1. trigonal ordered Cd0.5Zn0.5Se [P3m1], on the lattice of CdZnS2: Stillinger-Weber (force field) bulk modulus B0 92 GPa
2. Au3Ag3In2 [P-6m2]: DFT-PBEsol E_f -0.13 eV/atom
3. rhombohedral Mg-Al compound MgAl [R-3m], -2% uniaxial strain along [1-100]: MEAM (force field) (remark: without LO-TO splitting) top zone-centre optical mode 293 1/cm
4. trigonal TiPtSe2Te2 [P-3m1]: r2SCAN+rVV10 net magnetic moment μ 0.05 μ_B/atom
5. MoO2Br2, sheet, +0.5% biaxial strain in its plane: DFT-PBE theoretical smallest valence-to-conduction band gap at the same k-point 1.579 eV
6. Cs2HgF4 [I4/mmm], +3% biaxial strain in the (001) plane, other dimensions held: WC theoretical Eg 2.16 eV
7. tetragonal nickel aluminum carbide (Ni9Al3C) [P4/mmm], at 3 GPa: AM05 theoretical Eg 0.00 eV
8. orthorhombic ordered Ga0.5Al0.5BN2 [Pmm2]: DFT-HSE06 theoretical Eg 3.78 eV
9. RuNi3Si4 [Pm], +1% biaxial strain in the (001) plane: DFT-PBE volume per atom 12.8 Å³/atom
10. ZrHfN2 [P4/mmm]: DFT-PBE N(E) within ~0.2 eV of EF 0.309 states/eV per atom, average electron speed at the Fermi level 10.07 10⁵ m/s, VRH shear modulus G 153.8 GPa, E_VRH 386.1 GPa, elastic stiffness coefficient c11 460.6 GPa, elastic stiffness coefficient c12 208.9 GPa
11. tetragonal strontium titanium tin oxide (SrTi2SnO6) [P4/mmm]: MACE-MPA-0 (machine-learned potential) bulk modulus B0 179 GPa
12. monoclinic tantalum tungsten molybdenum selenide (TaWMo2Se8) [Cm], +0.75% uniaxial strain along [001]: r2SCAN+rVV10 (remark: doubtful) N(E) within ~0.4 eV of EF 0.254 states/eV per atom